DFT results

[BLYP] MnPd2 (C2/m) (remark: not the ground state): D(E) averaged from about 0.2 eV below to about 0.2 eV above EF = 0.478 states/eV per atom, spin polarization near EF = -9.09 %, maximum local spin moment = 3.867 Bohr magnetons; vs expt.: MnPd2 (orthorhombic, Pnma): ordered moment 4 μB (powder, for Mn, sample with 32 at% Mn, neutron diffraction)
[DFT-HSE06] TaTiN (P4/nmm): D(E) averaged from about 0.2 eV below to about 0.2 eV above EF = 0.420 states/eV per atom
[optB86b-vdW] Mg3Sc2Au2Zn (P-4m2): D(E) averaged from about 0.2 eV below to about 0.2 eV above EF = 0.516 states/eV per atom
[PBEsol+U] LuIr (P63/mmc): D(E) averaged from about 0.2 eV below to about 0.2 eV above EF = 0.958 states/eV per atom, Fermi velocity averaged over the Fermi surface = 3.720 10⁵ m/s
[DFT-HSE06] W2CuPd3 (Pmm2): D(E) averaged from about 0.2 eV below to about 0.2 eV above EF = 0.386 states/eV per atom
[DFT-PBEsol] ZrTi2NbN4 (R3m), lattice fixed to that of ZrTi2VN4: D(E) averaged from about 0.2 eV below to about 0.2 eV above EF = 0.365 states/eV per atom
[DFT-r2SCAN] Ti2TaAl5 (I4/mmm): D(E) averaged from about 0.2 eV below to about 0.2 eV above EF = 0.569 states/eV per atom, VRH shear modulus G = 84.41 GPa, Young's modulus (Voigt–Reuss–Hill average) = 208.4 GPa, elastic stiffness constant C11 = 203.2 GPa, elastic stiffness constant C12 = 103.7 GPa, elastic stiffness constant C13 = 86.48 GPa
[DFT (LDA)] NaPVO4 (I-4): D(E) averaged from about 0.2 eV below to about 0.2 eV above EF = 0.721 states/eV per atom, spin polarization near EF = 99.98 %, maximum local spin moment = 2.520 Bohr magnetons
[revTPSS] MgScAuCu (F-43m), lattice fixed to that of MgScIrCu: D(E) averaged from about 0.2 eV below to about 0.2 eV above EF = 0.519 states/eV per atom, Fermi velocity averaged over the Fermi surface = 6.174 10⁵ m/s
[DFT-HSE06] TaRh (P4/mmm): D(E) averaged from about 0.2 eV below to about 0.2 eV above EF = 0.563 states/eV per atom, Fermi velocity averaged over the Fermi surface = 8.377 10⁵ m/s
[DFT (LDA)] TaPt2 (Immm), +1.2% shear deformation between [100] and [010]: D(E) averaged from about 0.2 eV below to about 0.2 eV above EF = 0.525 states/eV per atom, Fermi velocity averaged over the Fermi surface = 6.034 10⁵ m/s
[TPSS] TaNbZn2 (P4/mmm): D(E) averaged from about 0.2 eV below to about 0.2 eV above EF = 0.439 states/eV per atom
[DFT-r2SCAN] LaNb2Ru3 (P4/mmm), (100) in-plane biaxial strain of +2.4%, no out-of-plane cell relaxation: D(E) averaged from about 0.2 eV below to about 0.2 eV above EF = 0.634 states/eV per atom, strain energy per atom = 23.99 meV per atom, ⟨σ∥⟩ (tension positive) = 8.380 GPa
[DFT (LDA)] TaWSe2Te2 (P3m1): D(E) averaged from about 0.2 eV below to about 0.2 eV above EF = 0.512 states/eV per atom
[GAM] Ti3AlC (Pm-3m): D(E) averaged from about 0.2 eV below to about 0.2 eV above EF = 0.607 states/eV per atom
[r2SCAN+rVV10] Cr3N (P6322), -1.5% biaxial strain in the (0001) plane: D(E) averaged from about 0.2 eV below to about 0.2 eV above EF = 0.860 states/eV per atom, strain energy per atom = 7.041 meV per atom, ⟨σ∥⟩ (tension positive) = -8.003 GPa
[DFT-HSE06] SrAgGaN (P4/nmm), lattice fixed to that of SrCuGaN (remark: doubtful): D(E) averaged from about 0.2 eV below to about 0.2 eV above EF = 0.194 states/eV per atom
[r2SCAN+SOC] Pd4CuIn3 (P4/mmm): D(E) averaged from about 0.2 eV below to about 0.2 eV above EF = 0.338 states/eV per atom
[DFT (LDA)] Al2SbAs (P4/mmm): D(E) averaged from about 0.2 eV below to about 0.2 eV above EF = 0.526 states/eV per atom, Fermi velocity averaged over the Fermi surface = 6.284 10⁵ m/s
[DFT-HSE06] LaIrGe (I41md): D(E) averaged from about 0.2 eV below to about 0.2 eV above EF = 0.339 states/eV per atom
[DFT-PBEsol] Hf5Mo (Cmmm), on the lattice of Ta5Mo: D(E) averaged from about 0.2 eV below to about 0.2 eV above EF = 1.163 states/eV per atom
[WC] Ti3Co (Immm), +3% shear deformation between [100] and [001]: D(E) averaged from about 0.2 eV below to about 0.2 eV above EF = 1.198 states/eV per atom, Fermi velocity averaged over the Fermi surface = 2.409 10⁵ m/s, strain energy per atom = 2.734 meV per atom, shear stress = 2.036 GPa
[DFT (LDA)] Ti2Mo2Ru (I4/mmm): D(E) averaged from about 0.2 eV below to about 0.2 eV above EF = 0.480 states/eV per atom
[r2SCAN+rVV10] VPd3 (Pm-3m), +1.6% biaxial strain in the (111) plane (remark: not the ground state): D(E) averaged from about 0.2 eV below to about 0.2 eV above EF = 1.228 states/eV per atom, Fermi velocity averaged over the Fermi surface = 2.369 10⁵ m/s, spin polarization near EF = 77.79 %, maximum local spin moment = 1.682 Bohr magnetons